| crystal | symmetry | theory | remark | magnetic moment [μB per atom] | experimental value |
|---|---|---|---|---|---|
| YCdPb | P63mc | DFT-r2SCAN | - | 0.0 | - |
| Tl2Sn2Se3 | C2/c | r2SCAN+rVV10 | - | 0.0 | - |
| BaSi3P2S4 | C2/c | r2SCAN+rVV10 | - | 0.0 | - |
| Bi4Se3S3 | Pmn21 | r2SCAN+rVV10 | - | 0.0 | - |
| Ba2PtH2 | I4/mmm | DFT-r2SCAN | - | 0.0 | - |
| Sc3Ni2In4 | P-6 | DFT-r2SCAN | - | 0.0 | - |
| Ac12Ni2Sn3 | I4/mmm | DFT-r2SCAN | - | 0.0 | - |
| antiperovskite Mn3ZnC | Pm-3m | DFT-PBE | - | 1.4 | saturation moment per atom = 0.942 μB (cubic perovskite, ferromagnetic cubic phase, extrapolated from 231 K) |
| KSmF4 | Pnma | r2SCAN0 | 4f moments left out | 0.0 | - |
| antimony(III) phosphate | P21/m | DFT-r2SCAN | - | 0.0 | - |
| SrCaBiS4 | P-1 | r2SCAN+rVV10 | - | 0.0 | - |
| Pb2PdF6 | Cmce | r2SCAN+rVV10 | - | 0.0 | - |
| AlCrF5 | C2/c | r2SCAN+U+rVV10 | the magnetic order is undecided | 0.6 | - |
| iron monoaluminide | P4/mmm | DFT-r2SCAN | - | 0.0 | - |
| YPd | Cmcm | DFT-r2SCAN | - | 0.0 | - |
| Y2ZnGe | P21/m | BEEF-vdW | - | 0.0 | - |
| AgCrF5 | P-1 | r2SCAN+U | - | 0.0 | - |
| PtCd3Zn | Cmcm | DFT-r2SCAN | - | 0.0 | - |
| TiFe5 | F-43m | DFT-PBE | - | 1.7 | - |
| CaMg2N2 | P-3m1 | DFT-HSE06 | - | 0.0 | - |
| TlCuZrTe3 | Cmcm | r2SCAN+rVV10 | - | 0.0 | - |
| KMnGa2O5 | C2/m | r2SCAN+U | - | 0.0 | - |
| TlPb2Te4 | P-3m1 | r2SCAN+rVV10 | - | 0.0 | - |
| Na3Ag2Te2I | R-3m | r2SCAN+rVV10 | - | 0.0 | - |
| Ba(OH)2 | Cc | DFT-r2SCAN | - | 0.0 | - |
| FeWCl7 | Ama2 | r2SCAN+rVV10 | - | 0.0 | - |
| TlBa2NbO6 | C2/m | DFT-HSE06 | - | 0.0 | - |
| NaAg2TiS4 | P-42m | DFT-r2SCAN | - | 0.0 | - |
| Li4BaTe3 | P4/mmm | DFT-r2SCAN | - | 0.0 | - |
| ThPtGe | P-62m | DFT-r2SCAN | - | 0.0 | - |
| LiBiCr2O6 | Imm2 | DFT-r2SCAN | - | 0.4 | - |
| NpFe2Ge2 | C2/m | DFT-r2SCAN | - | 0.0 | - |